Calculated properties

Calculations on H adatom overlayer on Cu(111) (surface cell area 0.9 nm²) with r²SCAN+rVV10//rev-vdW-DF2 (remark: at best metastable in rev-vdW-DF2) yield a ΔE_f per adsorbate at 20.0 nm^-2 vs. H2(g), mean of -0.11 eV and a ΔE_f per adsorbate at 22.2 nm^-2 vs. H2(g), mean of 0.03 eV.
Calculations on an adlayer of Cp on Si-terminated C49-TiSi2(021) (axes a < c < b) (surface cell area 1.9 nm²) with RPBE//rev-vdW-DF2 (remark: not checked against measurements) yield an average formation energy per adsorbate at a coverage of 3.7 nm⁻², relative to gas-phase CH4 and H2 of 7.01 eV, an average formation energy per adsorbate at a coverage of 4.2 nm⁻², relative to gas-phase CH4 and H2 of 7.16 eV, an average formation energy per adsorbate at a coverage of 4.7 nm⁻², relative to gas-phase CH4 and H2 of 7.42 eV and an average formation energy per adsorbate at a coverage of 5.3 nm⁻², relative to gas-phase CH4 and H2 of 7.69 eV.
Calculations on the Cp-covered Al3Ti(110) surface terminated by Al (surface cell area 1.4 nm²) with rev-vdW-DF2 (remark: not checked against measurements; the surface itself rearranges; a forced packing, past saturation) yield an average formation energy per adsorbate at a coverage of 6.4 nm⁻², relative to gas-phase CH4 and H2 of 6.62 eV.
With r²SCAN+rVV10//rev-vdW-DF2, we obtain for an adlayer of Me-amd on Sc/Si-terminated ScSi(010) (axes c < a < b) (1.16 nm² cell, Me-amd: N,N'-dimethylacetamidinate) (remark: not checked against measurements) an E_f/adsorbate (mean) at 0.9 per nm², gas references CH4, NH3 and H2 of 2.48 eV, an E_f/adsorbate (mean) at 1.7 per nm², gas references CH4, NH3 and H2 of 2.41 eV, an E_f/adsorbate (mean) at 2.6 per nm², gas references CH4, NH3 and H2 of 2.41 eV and an E_f/adsorbate (mean) at 3.4 per nm², gas references CH4, NH3 and H2 of 2.39 eV.